DFT results

At the DFT-PBE level, a neutral Ta vacancy in TaSiAs in P4/nmm (24-atom cell) shows an average DOS within approximately ±0.4 eV of the Fermi level of 0.273 states/eV per atom.

At the DFT-PBE level, rhombohedral PbSn in R-3m, no. 166 (remark: doubtful: the k-mesh, or the interpolation on it, may be too coarse) shows an average DOS within approximately ±0.4 eV of the Fermi level of 0.671 states/eV per atom.

According to DFT-PBE, Fe_{Co} in orthorhombic CoB in Pnma, no. 62 (6.25% Fe-doped) (remark: doubtful) has an average DOS within approximately ±0.4 eV of the Fermi level of 0.380 states/eV per atom.

According to DFT-PBEsol, rhombohedral Sn2Ge3Si3 in R3m, no. 160 has an average DOS within approximately ±0.4 eV of the Fermi level of 0.083 states/eV per atom.

According to DFT-PBEsol, neutral V_{Ge} (site 2 of 4) in rhombohedral SnSi3Ge4 in R3m, no. 160 (supercell size: 32 atoms) (remark: doubtful) has an average DOS within approximately ±0.4 eV of the Fermi level of 0.186 states/eV per atom.

At the DFT (LDA) level, Cd_{Ga} in cubic Li2AuGa in F-43m, no. 216 (1 out of 8) shows an average DOS within approximately ±0.4 eV of the Fermi level of 0.297 states/eV per atom.

At the DFT-PBEsol level, neutral V_{Mn} in Heusler Ni2MnIn (supercell size: 32 atoms) shows an average DOS within approximately ±0.4 eV of the Fermi level of 0.688 states/eV per atom, a spin polarization near the Fermi level of -30.07 %, a net μ_spin per cell of 29.76 Bohr magnetons and a highest spin magnetic moment among all atomic sites of 3.415 Bohr magnetons.

At the DFT-PBEsol level, monoclinic Co4NiSi10 in C2/m, no. 12 shows an average DOS within approximately ±0.4 eV of the Fermi level of 0.289 states/eV per atom.

According to DFT-PBE, neutral V_{C} (next to 5 Hf and 1 Ti) in tetragonal Hf3TiC2N2 in P4mm, no. 99 (supercell size: 32 atoms) has an average DOS within approximately ±0.4 eV of the Fermi level of 0.308 states/eV per atom.

According to DFT-PBEsol, Zn_{Mn} in cubic Mg3MnNi2 in Fd-3m, no. 227 (1 out of 4) has an average DOS within approximately ±0.4 eV of the Fermi level of 0.605 states/eV per atom, a spin polarization near the Fermi level of -4.16 %, a net μ_spin per cell of 10.03 Bohr magnetons and a highest spin magnetic moment among all atomic sites of 2.984 Bohr magnetons.

According to DFT-PBEsol, Zn_{Cr} in hexagonal Nb2CrCo3 in P63/mmc, no. 194 (16.7% Zn-doped) has an average DOS within approximately ±0.4 eV of the Fermi level of 1.256 states/eV per atom.

According to DFT-PBEsol, Fe substituting for Ni (site 2 of 2) in Ni3Al5 in C2/m (16.7% Fe) has an average DOS within approximately ±0.4 eV of the Fermi level of 0.507 states/eV per atom, a spin polarization near the Fermi level of -18.30 %, a net μ_spin per cell of 1.547 Bohr magnetons and a highest spin magnetic moment among all atomic sites of 1.471 Bohr magnetons.

At the DFT-PBEsol level, Cl_{N} in rock-salt TiN (1 out of 16) shows an average DOS within approximately ±0.4 eV of the Fermi level of 0.400 states/eV per atom.

At the DFT (LDA) level, As substituting for S (site 4 of 4) in NbMoS4 in P-3m1 (12.5% As) (remark: doubtful) shows an average DOS within approximately ±0.4 eV of the Fermi level of 0.579 states/eV per atom.

At the rev-vdW-DF2 level, orthorhombic NbMo in Cmmm, no. 65 shows an average DOS within approximately ±0.4 eV of the Fermi level of 0.673 states/eV per atom.

At the DFT-PBE level, monoclinic RuCoNi2Ge4 in Pm, no. 6 shows an average DOS within approximately ±0.4 eV of the Fermi level of 0.428 states/eV per atom.